Simulation summary

ScVFe (Imma)
functional: DFT (r2SCAN)
plasma frequency ωp: 2.81 eV
rms Fermi velocity ⟨v_F²⟩^(1/2): 3.11 ×10⁵ m/s
ρ0λ product: 21.2 ×10⁻¹⁶ Ω m²
ħω_p,min: 2.59 eV
largest principal plasma frequency: 2.93 eV
figure of merit ρλ along the optimal transport axis: 18.9 ×10⁻¹⁶ Ω m²

HfPdCu (P4/nmm)
functional: DFT (r2SCAN)
plasma frequency ωp: 4.29 eV
rms Fermi velocity ⟨v_F²⟩^(1/2): 5.86 ×10⁵ m/s
ρ0λ product: 16.8 ×10⁻¹⁶ Ω m²
ħω_p,min: 3.74 eV
largest principal plasma frequency: 4.54 eV
figure of merit ρλ along the optimal transport axis: 14.9 ×10⁻¹⁶ Ω m²

La₃PdAu₃ (Imm2)
functional: DFT (r2SCAN)
plasma frequency ωp: 3.37 eV
rms Fermi velocity ⟨v_F²⟩^(1/2): 3.91 ×10⁵ m/s
ρ0λ product: 18.2 ×10⁻¹⁶ Ω m²
ħω_p,min: 2.85 eV
largest principal plasma frequency: 3.78 eV
figure of merit ρλ along the optimal transport axis: 14.5 ×10⁻¹⁶ Ω m²

RhSn4 (P3121)
functional: DFT (r2SCAN)
plasma frequency ωp: 2.27 eV
rms Fermi velocity ⟨v_F²⟩^(1/2): 3.55 ×10⁵ m/s
ρ0λ product: 37.4 ×10⁻¹⁶ Ω m²
ħω_p,min: 1.93 eV
largest principal plasma frequency: 2.82 eV
figure of merit ρλ along the optimal transport axis: 25.5 ×10⁻¹⁶ Ω m²

Nb₄ZnC₂ (Cmcm)
functional: DFT (r2SCAN)
plasma frequency ωp: 3.06 eV
rms Fermi velocity ⟨v_F²⟩^(1/2): 3.47 ×10⁵ m/s
ρ0λ product: 20.0 ×10⁻¹⁶ Ω m²
ħω_p,min: 1.70 eV
largest principal plasma frequency: 4.13 eV
figure of merit ρλ along the optimal transport axis: 11.2 ×10⁻¹⁶ Ω m²

CsRbAlF₆ (P3m1)
functional: DFT (r2SCAN)
plasma frequency ωp: 0.43 eV
rms Fermi velocity ⟨v_F²⟩^(1/2): 0.28 ×10⁵ m/s
ρ0λ product: 80.2 ×10⁻¹⁶ Ω m²
ħω_p,min: 0.27 eV
largest principal plasma frequency: 0.49 eV
figure of merit ρλ along the optimal transport axis: 63.3 ×10⁻¹⁶ Ω m²

NiPt₃Te₈ (C2/m)
functional: r2SCAN+rVV10
plasma frequency ωp: 3.62 eV
rms Fermi velocity ⟨v_F²⟩^(1/2): 5.85 ×10⁵ m/s
ρ0λ product: 24.6 ×10⁻¹⁶ Ω m²
ħω_p,min: 3.35 eV
largest principal plasma frequency: 3.77 eV
figure of merit ρλ along the optimal transport axis: 22.8 ×10⁻¹⁶ Ω m²

SrMg16Al12 (R3m)
functional: DFT (r2SCAN)
plasma frequency ωp: 3.83 eV
rms Fermi velocity ⟨v_F²⟩^(1/2): 6.21 ×10⁵ m/s
ρ0λ product: 22.9 ×10⁻¹⁶ Ω m²
ħω_p,min: 3.76 eV
largest principal plasma frequency: 3.96 eV
figure of merit ρλ along the optimal transport axis: 22.1 ×10⁻¹⁶ Ω m²